Simulation summary

cleavage of SiHCl$_{3}$* into SiHCl$_{2}$* + Cl* on a CoSi$_{2}$(111) slab terminated by Si and pre-covered by 6.3 CH$_{2}$CHCH$_{2}$ per nm², 1.12 nm² surface supercell by RPBE//rev-vdW-DF2 (remark: not checked against measurements; the surface itself rearranges; the layer rearranges into a higher form than its reference, and a lower one may exist; an adsorbed state may be short-lived; the search may have missed a lower arrangement of the layer) → reaction energy E$_{rxn}$, non-interacting separate adsorbates 1.56 eV
breakup of surface-bound HCOOH into adsorbed HCO and OH fragments on the (110) face of molybdenum already carrying 2.7 CH$_{2}$CHCH$_{2}$ per square nanometer, 1.12 nm² surface supercell by rev-vdW-DF2 (remark: not checked against measurements) → reaction energy E$_{rxn}$, non-interacting separate adsorbates -1.46 eV